GaAlAs2 (space group P-4m2)
functional: r2SCAN meta-GGA
lowest zone-centre optic mode frequency (negative when imaginary): 75.68 1/cm

Mg3CuO4 (space group R-3m)
functional: MACE-MPA-0 (machine-learned potential)
lowest zone-centre optic mode frequency (negative when imaginary): -93.56 1/cm

FeMn2TiO6 (space group R3)
functional: PET-OMat-S (machine-learned potential)
lowest zone-centre optic mode frequency (negative when imaginary): 150.6 1/cm

CaYPt2Ga (space group Imm2)
functional: HSE06 hybrid DFT
lowest zone-centre optic mode frequency (negative when imaginary): 82.42 1/cm

Ag3ReF7 (space group Cm)
functional: SevenNet-0 (machine-learned potential)
lowest zone-centre optic mode frequency (negative when imaginary): 35.22 1/cm

Ca3LaPd4 (space group P4/mmm)
functional: MACE-MPA-0 (machine-learned potential)
lowest zone-centre optic mode frequency (negative when imaginary): 38.73 1/cm

Pb5SO8 (space group P21/c), +2% biaxial strain in the (001) plane, other dimensions held
functional: DFT (PBEsol)
lowest zone-centre optic mode frequency (negative when imaginary): 23.15 1/cm

Hf4NbC5 (space group I4/m)
functional: SevenNet-l3i5 (machine-learned potential)
lowest zone-centre optic mode frequency (negative when imaginary): 126.7 1/cm

BaCrF6 (space group Fm-3m)
functional: MACE-MPA-0 (machine-learned potential)
lowest zone-centre optic mode frequency (negative when imaginary): 67.43 1/cm

Hf2Zr4RuSn2 (space group Amm2)
functional: r2SCAN meta-GGA
lowest zone-centre optic mode frequency (negative when imaginary): 72.70 1/cm

Zr2I5Br (space group Amm2)
functional: PET-OMat-S+D3(BJ) (machine-learned potential)
lowest zone-centre optic mode frequency (negative when imaginary): 44.62 1/cm

Cd2InSbO6 (space group R3)
functional: optPBE-vdW
lowest zone-centre optic mode frequency (negative when imaginary): 86.59 1/cm

Co2Ni2Cu (space group R3m)
functional: MACE-MPA-0 (machine-learned potential)
lowest zone-centre optic mode frequency (negative when imaginary): 81.72 1/cm

In2AlP3 (space group Imm2), fixed In2AlAs3 cell
functional: DFT (PBEsol)
lowest zone-centre optic mode frequency (negative when imaginary): 69.68 1/cm

NaLi5S6 (space group R32)
functional: SevenNet-0 (machine-learned potential)
lowest zone-centre optic mode frequency (negative when imaginary): 77.85 1/cm

Zr3Co2NiSi3 (space group P3m1)
functional: MACE-MPA-0 (machine-learned potential)
lowest zone-centre optic mode frequency (negative when imaginary): 73.57 1/cm